Computed values

Y3In3TiS8 in R-3m, rhombohedral, Se-on-S substitution (Se(S)) (5-fold site), 1 in 16 | PET-MAD-S 1.6 (machine-learned potential) | substitution energy 0.3 eV
Mn2Ga2Sn, (0001) film, about 15 Å thick (on the ordered crystal's own axes), with Pb for the outermost Ga | vdW-DF2 | DOS within ~0.2 eV of EF 0.773 states/eV per atom | spin polarisation of the electronic states near the Fermi level -12.23 % | largest local spin magnetic moment μ_spin 2.456 μB